layered hexagonal phase of GaN containing magnesium at 16.7% and hafnium at 16.7% of the cation sites, constrained to stay flat, clamped to the wurtzite phase's (0001) plane at +2% biaxial strain, one quasi-random Ga32Mg8Hf8N48 cell by r2SCAN+rVV10 (remark: not checked against measurements) → a-axis length 3.344 angstrom, lattice parameter c 4.727 angstrom
conversion of adsorbed CH₃CH(CH₃)OH to adsorbed CH₃CH(CH₃)O plus adsorbed hydrogen on Ir(111) covered beforehand by 1.9 hfac per nm², 1.61 nm² cell, hfac: hexafluoroacetylacetonate by rev-vdW-DF2 (remark: this method missed its lab check on clean surfaces' barriers; any barrier to entering the layer is left out) → transition-state energy referenced to the vapour-phase reactant -0.13 eV
the reactant complex of the gas-phase abstraction Rh(MeCp)(chd) + NH2 → Rh(cyclo[C(CH2)CHCHCHCH])(chd) + NH3, doublet; chd: 1,3-cyclohexadiene by ωB97X-D3(BJ) → S − S(separated reactants) at 298 K and 1 bar -84.6 J/(mol K), sum of Hirshfeld charges on the atoms of the first reactant -0.03 e, total spin population on the atoms of the first reactant 0.00
hydroxylated hexagonal La2O3(0001), with 10.0 OH per nm², F atom (bonded to La of the surface; accepting 2 H bonds from O) of reacted ClF3 (split into ClF2 (on La) and F (on La)), coverage 0.83 per nm² by PBEsol ΔSCF on r2SCAN+rVV10 geometries (remark: its lab check passed, but had no case like this; one of several forms of this termination; the surface is metastable, as it has a lower form; other products may be lower; a little less sure, as it converged slowly) → F 1s binding energy (referenced to the vacuum level of the adsorbate-free surface, calibrated to one measured line) 687.49 eV
α-cristobalite SiO2(101) with 4.9 single silanols per nm², reaction O-Ge(OMe)3* + Te(SiMe3)2 → O-Ge(OMe)2(Te(SiMe3))* + SiMe3(OMe) (ligand swap with a co-reactant; following O-H* + Ge(OMe)4 → O-Ge(OMe)3* + MeOH; the grafted Ge is bonded to one O of the surface), 1.63 nm² cell by r2SCAN+rVV10 → final length of the Ge-Te bond formed in the reaction 2.52 angstrom
Si(100)-(2×1), with one H on each dimer atom, etch step (*Si)2(*SiH)SiF + HF(g) + H2O(g) → (*Si)(*SiH)SiF2 + *SiH + H2O(g) (HF breaking the Si-Si back bond, with H2O as the proton's relay; doped with As; As in place of a subsurface Si, two bonds from the site), 1.18 nm² cell by r2SCAN+rVV10 (remark: a state is metallic, and so sensitive to the k-mesh) → ZPE correction to E_a (adsorbed state → TS) -0.15 eV, ZPE(TS) − ZPE(separated reactants) 0.01 eV, vibrational zero-point term in the energy of co-adsorption of both unreacted molecules 0.17 eV
a single H adatom on Zn(0001) by PBEsol (remark: not checked against measurements) → energy change on adsorbing an isolated atom on the surface (negative if bound) -1.778 eV
Ga7AlAs8 (F-43m), interstitial Na, an ordered alloy by HSE06 (remark: a lower state may be missing; this method missed its lab check) → highest thermodynamically stable charge state 1 e, lowest thermodynamically stable charge state 0.00 e
amorphous In-Ga-Zn oxide (In:Ga:Zn = 2:1:2), 12 non-hydroxyl O atoms (those within 4 Å of the defect) at interstitial H (charge +1; as a hydroxyl; nearest metals Zn at 2.5 Å, In at 2.7 Å, Zn at 2.7 Å, In at 2.8 Å and In at 3.5 Å) by r2SCAN (remark: not checked against measurements; a learned potential made the glass; includes a lasting rearrangement of the glass; without the cell's charged background, about 0.2 eV higher per unit of positive charge) → mean O 1s binding energy shift in the initial-state approximation, relative to the same atoms without the defect 0.04 eV
pristine α-Al₂O₃(0001), N atom (bonded to 2 C and Zr) of intact adsorbed ZrCp(NMe2)3, coverage 0.73 per nm² by HSE06 ΔSCF on r2SCAN+rVV10 geometries (remark: not checked against measurements; partly dissociated, with a bond stretched by over 18%; at best metastable, as a reacted form is lower) → N 1s core-level shift (CLS) vs. gas-phase CpZr(NMe2)3 N bonded to 2 C and Zr, mean of 3 alike atoms 0.07 eV
Nb_6 cluster on 1L-WS₂, lowest flat-lying form by r2SCAN+rVV10 → shortest Nb-Nb internuclear distance in the cluster 2.23 angstrom, shortest distance to a surface S atom 2.43 angstrom, Σq_Bader over the cluster atoms 1.92 e, net spin magnetization of the cluster by Hirshfeld partitioning 0.1 Bohr magnetons, adhesion energy from a single-point free-cluster reference at the supported geometry (positive if bound) 5.29 eV
ZB gallium monoarsenide, arsenic vacancy complexed with silicon on the arsenic site (V_As–Si_As), in its lowest form at each charge by r2SCAN → minimum principal component of the elastic dipole tensor, charge state +2, Fermi level at the valence band maximum (positive for expansion) 8.2 eV, middle eigenvalue of the elastic dipole tensor, charge state +2, E_F at the valence band maximum (positive for lattice expansion) 9.6 eV, P_1 in the +2 charge state for E_F = E_v (elastic dipole principal values ordered P_1 ≥ P_2 ≥ P_3, positive for dilatation of the crystal) 10.1 eV
magnesium and hafnium co-doped zinc blende Al₀.₆₇Sc₀.₃₃N, 4.17 at.% Mg and 4.17 at.% Hf on the cation sublattice, stress-free, one quasi-random Al28Sc16Hf2Mg2N48 cell by r2SCAN+rVV10 → volume per cation site 23.82 Å3
zinc- and silicon-codoped wurtzite AlN, with 16.7% and 16.7% of cation sites occupied, respectively, (0001) film at +2% biaxial strain, one quasi-random Al32Zn8Si8N48 cell, uniform polarization reversal through the layered hexagonal structure by PBEsol (remark: the same calculation in r2SCAN+rVV10 missed its lab check; real films switch at far lower fields) → intrinsic switching field from the maximum slope of the energy path, forward 31.7 MV/cm, intrinsic coercive field from max. dE/dP along the path, backward switching 31.6 MV/cm
the reaction Rh(acac)3* → Rh(acac)2* + acac* on Rh(111) precovered with 3.2 C2H5 per nm², 1.57 nm² cell, acac: acetylacetonate by r2SCAN+rVV10//rev-vdW-DF2 (remark: the same calculation in rev-vdW-DF2 missed its lab check on clean surfaces' barriers; the energy of spin polarization is rev-vdW-DF2's; any barrier to entering the layer is left out; DFT didn't follow the whole path; the slab's lower magnetic state isn't used) → transition-state energy referenced to the vapour-phase reactant -0.85 eV
α-gallium mononitride, zinc on the gallium site complexed with manganese on the gallium site (Zn_Ga–Mn_Ga), charge +1, spin 1, about Cs symmetry, nucleus: Mn with 4 N at 1.75 to 1.83 Å, part of the defect and with the most spin by r2SCAN on HSE06 geometries (remark: transition-metal guests' couplings missed their lab check; the orbital term is left out, and may be large) → isotropic part of the manganese-55 hyperfine interaction -58.2 MHz, ⁵⁵Mn dipolar HFC constant (A∥ − A_iso)/2 -12.8 MHz
gaseous CoCp(thf), name: (cyclopentadienyl)(tetrahydrofuran)cobalt by binary-encounter-Bethe (BEB) theory on Hartree-Fock orbitals with an ωB97M-V threshold (remark: not checked against measurements) → total ionization cross section at an incident electron energy of 50 eV 23.8 Å², total ionization cross section at an incident electron energy of 70 eV 25.8 Å², total ionization cross section at an incident electron energy of 100 eV 25.7 Å², total ionization cross section at an incident electron energy of 200 eV 21.4 Å², total ionization cross section at an incident electron energy of 500 eV 13.1 Å², total ionization cross section at an incident electron energy of 1000 eV 8.14 Å²
Cu atom replacing Si at the coincident-lattice interface between tetragonal MoSi₂(110) and the Si-terminated (111) face of 3C-SiC, one solute atom per 0.71 nm², matched at 4:9 surface cells, rotated by 0.1°, SiC strained by -2% and -2.3% by RPBE (remark: not checked against measurements; an idealized interface, with no sites tried inside the SiC) → energy of the solute at its most stable segregation site minus that on a substitutional site in bulk MoSi₂ -0.18 eV
H₃PO₄-induced splitting of the Si–N bond in a water-solvated silicon nitride cluster (Si(NHSiH₃)₂(OH)-NHSiH₃), 3 further explicit waters, etchant at 1 mol/L, associative path by ωB97M-V/C-PCM//B3LYP-D4 (remark: this method missed its lab check) → Gibbs free energy at 25 °C of adduct intermediate Int1 referenced to the infinitely separated reactants 10.5 kJ/mol, ΔG of the second intermediate vs. separated reactants (adduct, 25 °C) 7.1 kJ/mol, ΔG_TS2 relative to the free reactants (Si-N breaking, T = 25 °C) 11.4 kJ/mol
Cu/Pt(100), single adatom at a close-packed step by r2SCAN+rVV10 (remark: this method missed its lab check on metal adatoms; the program warned about an electronic state) → adsorption energy at the step foot, relative to the free atom (negative = bound) -4.445 eV
a 2-atom Nb cluster on bare NiAl(110), lowest flat-lying form by r2SCAN+rVV10 → shortest Nb-Nb internuclear distance in the cluster 2.17 angstrom, shortest distance to a surface Ni atom 2.50 angstrom, Σq_Bader over the cluster atoms 0.09 e, net spin magnetization of the cluster by Hirshfeld partitioning 0.0 Bohr magnetons, adhesion energy from a single-point free-cluster reference at the supported geometry (positive if bound) 6.29 eV
zirconium(III) nitride (Fm3̄m), yttrium on the zirconium site (Y_Zr) by PBEsol on r2SCAN geometries (remark: not checked against measurements) → solution energy of Y relative to bulk Y and bulk Zr 0.23 eV
4H-SiC (P63mc), Si on C's site next to a vacancy of C, on the hexagonal site of C and the quasi-cubic site of C, net spin 0 μB at charge 0 and 1 μB at charge -1 by HSE06 (remark: such energies were too low in their lab check) → vertical photoionisation energy for electron release from charge state -1 0.92 eV, vertical PL energy, valence band hole captured by the defect at q = -1 2.22 eV
gaseous RhH(acac)F, acac: acetylacetonate by ωB97X-D3(BJ) → electric dipole magnitude 6.35 D
InAl3P4 (P-43m), interstitial Ru, an ordered alloy by DD-RSH-CAM (remark: a lower state may be missing; less sure for a partly filled d or f shell; a charge may not be stable; this method missed its lab check) → transition level ε(0/2-) measured from the VBM 2.40 eV, transition level ε(0/2-) measured down from the CBM 0.15 eV
CdMg₃Te₄ (P4̄3m), oxygen on the tellurium site (O_Te), an ordered alloy by r2SCAN+rVV10 → no. of unpaired e⁻ (charge +1) 1, no. of unpaired e⁻ (charge 0) 0.0, no. of unpaired e⁻ (charge -1) 1, no. of unpaired e⁻ (charge -2) 0.0, on-site magnetic moment of O in the -1 charge state, integrated over the PAW sphere 0.07 Bohr magnetons
hafnium zirconate (Pc), tungsten on the hafnium site complexed with carbon on the oxygen site (W_Hf–C_O), polar orthorhombic phase, Hf and Zr in alternate (001) planes, charge 0, on the O site with 2 Hf at 2.04 to 2.13 Å and 1 Zr at 2.17 Å by r2SCAN → Bader charge on a single Hf atom at 3.0 Å from the defect centre 2.59 e, Bader charge on a single O atom at 3.0 Å from the defect centre -1.32 e, Bader charge on a single O atom at 3.1 Å from the defect centre -1.32 e, Bader charge on a single O atom at 3.2 Å from the defect centre -1.32 e, Bader charge on a single O atom at 3.3 Å from the defect centre -1.32 e, Bader charge on a single O atom at 3.4 Å from the defect centre -1.34 e
amorphous In-Ga-O with In:Ga = 1:1, O atom (bonded to 2 In and 2 Ga; 2.72 Å from the defect) at an O vacancy holding two H (charge +2; as one H on metal and a hydroxyl; the missing O was bonded to 3 Ga; nearest metals Ga at 1.9 Å, Ga at 2.0 Å, Ga at 2.4 Å, In at 3.3 Å and Ga at 3.3 Å) by r2SCAN (remark: such values missed their lab check; a learned potential made the glass) → ¹⁷O quadrupole coupling constant (C_Q) 3.83 MHz, asymmetry parameter of the nuclear quadrupole interaction 0.45
lanthanum on hafnium's site in a stack of monoclinic HfO₂(010) sandwiched between TiN(001) electrodes with 7.5 more oxygen atoms per nm², 8.5 Å from the electrode's outer plane at interface 1, in the monoclinic HfO2, at a site bonded to 7 O, 9.4×10¹³ per cm² by r2SCAN (remark: one site in one model; not checked against measurements) → formation energy for an electron chemical potential equal to the electrode Fermi level, using double-hcp La and hcp Hf as elemental references 1.97 eV
a-InGaZnO (In:Ga:Zn = 1:4:1), Ga atom (bonded to 4 O; 3.24 Å from the defect) at interstitial H (charge -1; as H on metal; nearest metals Ga at 1.6 Å, Zn at 1.8 Å, Ga at 2.8 Å, Ga at 2.9 Å and In at 3.1 Å) by r2SCAN (remark: such values missed their lab check; a learned potential made the glass; usually not the lowest form at this charge; includes a lasting rearrangement of the glass; the sign means little, as η is near 1) → ⁷¹Ga quadrupolar coupling constant C_Q 12.8 MHz, asymmetry parameter of the nuclear quadrupole interaction 0.91
single Mn adatom on bare CoSi2(111), ending in a Si-Co-Si trilayer by r2SCAN+rVV10 (remark: this method missed its lab check on barriers) → adatom migration barrier for hopping in the most favorable direction 1.204 eV
a-InGaZnO (In:Ga:Zn = 5:1:3), O atom (bonded to 3 In; 3.22 Å from the defect) at an O vacancy holding one H (charge +1; as H on metal; the missing O was bonded to 2 In and 2 Zn; nearest metals In at 1.9 Å, Zn at 2.0 Å, Zn at 2.4 Å, In at 2.6 Å and Ga at 3.5 Å) by r2SCAN (remark: such values missed their lab check; a learned potential made the glass) → ¹⁷O quadrupole coupling constant (C_Q) 4.95 MHz, asymmetry parameter of the nuclear quadrupole interaction 0.36